{"formula": "NO_ads → N_ads + O_ads on the (211) surface of rhodium", "xc": "optB88-vdW//rev-vdW-DF2", "remark": "the same calculation in rev-vdW-DF2 missed its lab check", "activation barrier from the adsorbed reactant [eV]": 0.59}
{"formula": "the reaction CHCHC* → CHC* + CH* on Ru(0001)", "xc": "rev-vdW-DF2", "remark": "this method missed its lab check", "activation barrier from the adsorbed reactant [eV]": 0.89}
{"formula": "CH₂C(CH₂)O(ads) → CH₂C(CH)O(ads) + H(ads) on the Pt(111) surface", "xc": "r2SCAN+rVV10//rev-vdW-DF2", "remark": "the same calculation in rev-vdW-DF2 missed its lab check", "activation barrier from the adsorbed reactant [eV]": 1.06}
{"formula": "SiF₂(ads) → SiF(ads) + F(ads) on the Mo(111) surface", "xc": "RPBE//rev-vdW-DF2", "activation barrier from the adsorbed reactant [eV]": 0.18, "energy of the transition state relative to the gas-phase reactant [eV]": -2.23}
{"formula": "elementary step AlClF* + * → AlF* + Cl* on RuAl(100) with Al termination", "xc": "optB88-vdW//rev-vdW-DF2", "remark": "the same calculation in rev-vdW-DF2 missed its lab check", "activation barrier from the adsorbed reactant [eV]": 0.34}
{"formula": "isomerization of the cyclic adsorbate cyclo[C(CH₂CH₃)(O)CHCCHCH]* to ring-opened CH₃CH₂C(O)CHCCHCH* on Ir(211)", "xc": "r2SCAN+rVV10//rev-vdW-DF2", "remark": "the same calculation in rev-vdW-DF2 missed its lab check", "activation barrier from the adsorbed reactant [eV]": 0.85}
{"formula": "the reaction AlH(Me-amd)* → Al(Me-amd)* + H* on Al/Sc-terminated Al3Sc(111)", "case": "Me-amd: N,N'-dimethylacetamidinate", "xc": "RPBE//rev-vdW-DF2", "activation barrier from the adsorbed reactant [eV]": 0.51}
{"formula": "reaction Ti(N(CH3)2)4* → Ti(N(CH3)2)3* + N(CH3)2* on Si-terminated C54-TiSi2(111)", "xc": "rev-vdW-DF2", "remark": "this method missed its lab check", "activation barrier from the adsorbed reactant [eV]": 0.31, "energy of the transition state relative to the gas-phase reactant [eV]": -1.55}
{"formula": "Cl abstraction from adsorbed cyclo[CH(SiCl₂)CHCHCHCH] giving adsorbed cyclo[CH(SiCl)CHCHCHCH] and adsorbed Cl on Ru/Si-terminated CsCl-type RuSi(110)", "xc": "r2SCAN+rVV10//rev-vdW-DF2", "remark": "the same calculation in rev-vdW-DF2 missed its lab check", "activation barrier from the adsorbed reactant [eV]": 0.72}
{"formula": "the reaction Al(CH3CH(CH2)CH3)2(dmap)* → Al(CH3CH(CH2)CH3)2* + dmap* on Al/Ni-terminated NiAl(110)", "case": "dmap: 1-dimethylamino-2-propoxide", "xc": "r2SCAN+rVV10//rev-vdW-DF2", "remark": "the same calculation in rev-vdW-DF2 missed its lab check; only an estimate, as no saddle converged", "activation barrier from the adsorbed reactant [eV]": 0.84, "energy of the transition state relative to the gas-phase reactant [eV]": -1.12}
{"formula": "CH₃O(ads) → CH₃(ads) + O(ads) on the Ni(111) surface", "xc": "rev-vdW-DF2", "remark": "this method missed its lab check", "activation barrier from the adsorbed reactant [eV]": 1.29}
{"formula": "Ir(PF₃)₄* → Ir(PF₃)₃* + PF₃* on Al/Ir-terminated IrAl(110)", "xc": "RPBE//rev-vdW-DF2", "remark": "the saddle is mainly another motion than the bond's breaking", "activation barrier from the adsorbed reactant [eV]": 0.11}